At the HSE06 level, tetragonal KLiZnTe$_{2}$ [I$\bar{4}$m2, tetragonal] shows a theoretical widest gap near the Fermi level of 2.377 eV and a theoretical gap between filled and empty levels of 2.377 eV.
According to PBEsol, monoclinic Pb₃SSeTe [C2/m] has an elastic Debye temperature of 201.9 K.
At the HISS+SOC level, a monoclinic RuSbAs(110) slab [P2$_{1}$/c, monoclinic] (12.4 Å thick) (remark: doubtful) shows an electron affinity of 4.63 eV.
According to HSE06, a (100)-cut slab of MoB (~8 Å thick, outermost Mo replaced by W) has a density of states within about 0.2 eV of the Fermi level of 0.391 states/eV per atom.